formula & space group & system & measured & functional & result \\
\hline
MoWHfTa & F$\bar{4}$3m, No. 216 & fixed TaNbWMo cell & - & HSE06 & N(E) within ~0.2 eV of E$_F$ 0.934 states/eV per atom; average Fermi velocity 6.630 10⁵ m/s \\
corundum V$_2$O$_3$ & - & biaxial ε$_∥$ = -1%, (10$\bar{1}$0) plane & unstrained V2O3 (R-3c): ordered moment = 1.2 μB (for V) & PBEsol & N(E) within ~0.2 eV of E$_F$ 0.324 states/eV per atom; spin polarization P close to the Fermi level 31.23 %; largest local magnetic moment (spin contribution) 0.854 μ_B; energy difference ΔE with respect to the unstrained lattice 2.454 meV atom⁻¹; average in-plane normal stress (+ tensile, − compressive) -4.065 GPa \\
Ti2MoGeSi5 & C2 & - & - & r2SCAN & N(E) within ~0.2 eV of E$_F$ 0.278 states/eV per atom \\
ordered Si$_{0.5}$Ge$_{0.125}$Sn$_{0.375}$ & Pmm2, No. 25 & biaxial ε$_∥$ = +1.6%, (010) plane & - & rVV10 & N(E) within ~0.2 eV of E$_F$ 0.076 states/eV per atom; energy difference ΔE with respect to the unstrained lattice 4.895 meV atom⁻¹; average in-plane normal stress (+ tensile, − compressive) 1.791 GPa \\